1. nearest-neighbor O_Te–O_Te pair on opposite sides of a free-standing 2H-MoTe2 monolayer: rev-vdW-DF2 (remark: a lower bound, as the guest's own compounds aren't counted; not checked against measurements) formation energy in charge state 0, Mo-rich conditions, with O in equilibrium with O2 gas -4.75 eV, formation energy in charge state 0, Te-rich conditions, with O in equilibrium with O2 gas -4.22 eV
2. P on S's site in free-standing monolayer MoS2 (2H) under 2% biaxial tension: HSE06 (remark: a lower bound, as the guest's own compounds aren't counted; not checked against measurements) formation energy of the defect in its neutral state, Mo-rich, with P from black P 0.49 eV, formation energy of the defect in its neutral state, S-rich, with P from black P 1.93 eV
3. Pd adatom on freestanding monolayer 1T-HfSe2: r²SCAN+rVV10 (remark: not checked against measurements) neutral defect formation energy referenced to fcc Pd 0.80 eV